DFT results

| Crystal | Space group | Theory | Reflectance (λ = 450 nm) [%] | Reflectance (λ = 550 nm) [%] | Reflectance (λ = 633 nm) [%] | Reflectance (λ = 650 nm) [%] |
|---|---|---|---|---|---|---|
| orthorhombic ScAuGe (scandium gold germanide) | Pnma | r2SCAN meta-GGA | 53 | 55 | 55 | 55 |
| cubic HfNiRhGa intermetallic | F-43m | r2SCAN meta-GGA | 46 | 38 | 41 | 41 |
| Ag3Cd4 | Immm | r2SCAN meta-GGA | 74 | 71 | 75 | 75 |
| Ba2Pd6AsP | R-3m | r2SCAN meta-GGA | 44 | 44 | 47 | 47 |
| Ca2Pd6Zn9 | P6/mmm | r2SCAN meta-GGA | 53 | 63 | 68 | 69 |
| tetragonal Rh5Ir4 intermetallic | I4/mmm | r2SCAN meta-GGA | 77 | 80 | 79 | 79 |
| orthorhombic Y3Rh2Si3 (yttrium rhodium silicide) | Cmcm | r2SCAN meta-GGA | 41 | 44 | 45 | 45 |
| Ca2RuPtSn4 | Amm2 | r2SCAN meta-GGA | 51 | 48 | 45 | 45 |